crystal; symmetry; system; theory; remark; result
S4V5; I4/m; Ni(V) center (7-fold site), 1-in-15 replacement; r²SCAN; -; "unit cell dimension a 8.894 angstrom; c 3.197 angstrom; average of the 7 shortest interatomic distances from the doping site 2.467 angstrom; lattice volume change on a per-atom basis 0.116 %"
cadmium diarsenide (CdAs2); I4122; Mg(Cd) center, 1-in-8 replacement; AM05; doubtful: it includes the strain energy of another functional's geometry; substitution energy -0.8 eV